DFT results

We ran transition-state theory on HSE06-D3(BJ)//r2SCAN+rVV10 on the reaction [C5H7O2]* + HfI4 → I* + [C5H7O2]HfI3 at a full inhibitor layer of acetylacetone (enol) (bound by Hacac + NH2* → C5H7O2* + NH3; 3.4 per nm²) on a-Si<sub>3</sub>N<sub>4</sub> with 4.3 NH<sub>2</sub>/nm² and 4.3 NH/nm² (1.16 nm² cell, gas at 10 Pa) (remark: not checked against measurements; a higher saddle may lie on the way; its edge-sharing tetrahedra may be unusually reactive; one patch of a glass that a learned potential made; the slab has a lower form; with estimated vibrations) and found that its lg(r<sub>net</sub> / s⁻¹) per site, competing pathways excluded, T = 150 °C is -34.6, its lg(r<sub>net</sub> / s⁻¹) per site, competing pathways excluded, T = 250 °C is -25.8 and its lg(r<sub>net</sub> / s⁻¹) per site, competing pathways excluded, T = 350 °C is -21.8.
When the reaction Hf(NEtMe)4 → Hf(NEtMe)3* + NEtMe* (Hf(NEtMe)4 = tetrakis(ethylmethylamido)hafnium) at a full inhibitor layer of (dimethylamino)trimethylsilane (bound by SiMe3(NMe2) → SiC5H14N* + ½ H2; 2.0 per nm²) on bare W(110) (1.48 nm² cell, gas at 10 Pa) is calculated with transition-state theory on optB88-vdW//r2SCAN+rVV10 (remark: not checked against measurements; its electronic state is in doubt; the inhibitors move aside, over an unknown barrier; the product can fall back, so it assumes a further step that takes 1 s; with estimated vibrations), the lg(r<sub>net</sub> / s⁻¹) per site, competing pathways excluded, T = 150 °C is -25.7, the lg(r<sub>net</sub> / s⁻¹) per site, competing pathways excluded, T = 250 °C is -24.7 and the lg(r<sub>net</sub> / s⁻¹) per site, competing pathways excluded, T = 350 °C is -24.0.
When the reaction [C5H9O2]* + HfCp(NMe2)3 → NMe2* + [C5H9O2]Hf(C5H5)(NMe2)2 (HfCp(NMe2)3 = (cyclopentadienyl)tris(dimethylamido)hafnium) at a full inhibitor layer of pivalic acid (bound by tBuCOOH + OH* → C5H9O2* + H2O; 2.8 per nm²), less one molecule per cell, on amorphous SiO<sub>2</sub> with 4.1 OH/nm² (1.45 nm² cell, gas at 10 Pa) is calculated with transition-state theory on HSE06-D3(BJ)//r2SCAN+rVV10 (remark: not checked against measurements; from a constrained structure, not a true saddle; one patch of a glass that a learned potential made; the slab has a lower form; with estimated vibrations), the lg(r<sub>net</sub> / s⁻¹) per site, competing pathways excluded, T = 150 °C is -17.0, the lg(r<sub>net</sub> / s⁻¹) per site, competing pathways excluded, T = 250 °C is -14.7 and the lg(r<sub>net</sub> / s⁻¹) per site, competing pathways excluded, T = 350 °C is -13.1.
When the reaction [C2H3O2]* + HfCp(NMe2)3 → NMe2* + [C2H3O2]Hf(C5H5)(NMe2)2* (HfCp(NMe2)3 = (cyclopentadienyl)tris(dimethylamido)hafnium) at a full inhibitor layer of acetic acid (bound by AcOH → C2H3O2* + ½ H2; 7.6 per nm²), less one molecule per cell, on clean ruthenium (0001) surface (1.57 nm² cell, gas at 10 Pa) is calculated with transition-state theory on optB88-vdW//r2SCAN+rVV10 (remark: not checked against measurements; from a constrained structure, not a true saddle; the final products' energy is unknown; with estimated vibrations), the lg(r<sub>net</sub> / s⁻¹) per site, competing pathways excluded, T = 150 °C is -45.0, the lg(r<sub>net</sub> / s⁻¹) per site, competing pathways excluded, T = 250 °C is -37.7 and the lg(r<sub>net</sub> / s⁻¹) per site, competing pathways excluded, T = 350 °C is -32.7.
When the reaction CH3S* + H* → MeSH at a full inhibitor layer of methanethiol (bound by MeSH + OH* → CH3S* + H2O; 4.5 per nm²) on amorphous Al<sub>2</sub>O<sub>3</sub> with 7.2 OH/nm² (1.11 nm² cell) is calculated with transition-state theory on r2SCAN+rVV10 (remark: this method missed its lab check on layers' densities and losses; an unconfirmed saddle; one patch of a glass that a learned potential made; the slab has a lower form; with estimated vibrations), the lg(r<sub>net</sub> / s⁻¹) per site, competing pathways excluded, T = 150 °C is -3.4, the lg(r<sub>net</sub> / s⁻¹) per site, competing pathways excluded, T = 250 °C is 0.5, the lg(r<sub>net</sub> / s⁻¹) per site, competing pathways excluded, T = 350 °C is 3.1 and the lg(r<sub>net</sub> / s⁻¹) per site, competing pathways excluded, T = 450 °C is 5.0.
When the reaction HfCl4 → HfCl3* + Cl* on hydroxylated m-HfO<sub>2</sub>(-111) (2.3 terminal OH/nm², 2.3 bridging OH/nm²) (1.31 nm² cell, gas at 10 Pa) is calculated with transition-state theory on optB88-vdW//r2SCAN+rVV10 (remark: r2SCAN+rVV10 missed its lab check on sticking probabilities; a higher saddle may lie on the way; other bonds change too; the product can fall back, so it assumes a further step that takes 1 s), the lg(r<sub>net</sub> / s⁻¹) per site, competing pathways excluded, T = 150 °C is -1.5, the lg(r<sub>net</sub> / s⁻¹) per site, competing pathways excluded, T = 250 °C is -1.3, the lg(r<sub>net</sub> / s⁻¹) per site, competing pathways excluded, T = 350 °C is -1.2 and the lg(r<sub>net</sub> / s⁻¹) per site, competing pathways excluded, T = 450 °C is -1.1.